Simulation summary

orthorhombic Ti2NbVSi4 (Pmmm), -1.5% equibiaxial strain in (010)
functional: TPSS
DOS near EF (about ±0.2 eV): 0.499 states/eV per atom

tetragonal TaRu (P4/mmm), biaxially strained by +1% in the (100) plane, cell otherwise fixed
functional: LDA
DOS near EF (about ±0.2 eV): 1.015 states/eV per atom
average Fermi velocity: 4.950 10⁵ m/s
strain energy: 5.744 meV/atom
direction-averaged in-plane stress σip (positive for tension): 6.079 GPa

Ni3AuSe (Pm-3m)
functional: HSE06
DOS near EF (about ±0.2 eV): 0.287 states/eV per atom

orthorhombic La2Pt3Ag3 (Amm2), +3.6% equibiaxial strain in (001)
functional: WC
DOS near EF (about ±0.2 eV): 0.510 states/eV per atom